Calculated properties

formula & symmetry & system & method & result \\
\hline
YNbPtZn & Pm & -0.5% equibiaxial strain in (001) & GGA-PBE & density of states within about 0.2 eV of the Fermi level 0.912 states/eV per atom; mean Fermi velocity 2.408 10⁵ m/s; energy relative to the unstrained cell 0.484 meV/atom; mean in-plane stress, positive in tension -0.676 GPa \\
ZrTaNb2N4 & P4/mmm & - & GGA-PBE & density of states within about 0.2 eV of the Fermi level 0.444 states/eV per atom \\
WCo3PtNi3 & P-4m2 & +2% uniaxial strain along [110], other dimensions held & GGA-PBEsol & density of states within about 0.2 eV of the Fermi level 1.100 states/eV per atom; spin polarisation near the Fermi level -45.31 %; largest spin moment on one atom 0.953 μB; energy relative to the unstrained cell 6.113 meV/atom; uniaxial stress, positive in tension 8.489 GPa \\
Ge2Ga2Se5 & P-3m1 & - & MS2 & density of states within about 0.2 eV of the Fermi level 0.139 states/eV per atom \\
GeBiGaTe4 & I-4m2 & - & GGA-PBE & density of states within about 0.2 eV of the Fermi level 0.561 states/eV per atom \\
Ta2VC3 & P-3m1 & uniaxial strain ε = -1.6% along [0001] & optB88-vdW & density of states within about 0.2 eV of the Fermi level 0.416 states/eV per atom \\
Si3C & R3m & uniaxial strain ε = -4.5% along [1-100] & PBE+D3(BJ) & density of states within about 0.2 eV of the Fermi level 0.222 states/eV per atom; mean Fermi velocity 7.831 10⁵ m/s \\
CoCuAl4 & P4/mmm & - & WC & density of states within about 0.2 eV of the Fermi level 0.507 states/eV per atom \\
PdNi3Ge2Si2 & Pm & uniaxial strain ε = -2% along [100] & GGA-PBEsol & density of states within about 0.2 eV of the Fermi level 0.307 states/eV per atom \\
TiRu3CN3 & P3m1 & lattice fixed to that of TiMo3CN3 & GGA-PBE & density of states within about 0.2 eV of the Fermi level 0.807 states/eV per atom; spin polarisation near the Fermi level -0.67 %; largest spin moment on one atom 0.372 μB \\
ordered Ta0.5Nb0.5N & P-6m2 & under biaxial strain of +2% in the (0001) plane, other dimensions fixed & DFT-LDA & density of states within about 0.2 eV of the Fermi level 0.215 states/eV per atom; mean Fermi velocity 4.410 10⁵ m/s \\
PtPdGeSi & Pmn21 & +2% uniaxial deformation along [001], cell otherwise fixed & GGA-PBE & density of states within about 0.2 eV of the Fermi level 0.260 states/eV per atom; energy relative to the unstrained cell 3.941 meV/atom; uniaxial stress, positive in tension 4.002 GPa \\